DFT results

Q: What does PET-OMAD-S (machine-learned potential) give for Hf1 Si4 Ti2 V1 (#47)?
A: The lowest optical phonon frequency at Γ (imaginary shown as negative) is -88.11 cm⁻¹.

Task: estimate the MACE-MPA-0+D3(BJ) (machine-learned potential) result for HfZrS3Se (P3m1) (+2% uniaxial strain along [0001], other dimensions held).
Answer: lowest optical phonon frequency at Γ (imaginary shown as negative) 21.08 cm⁻¹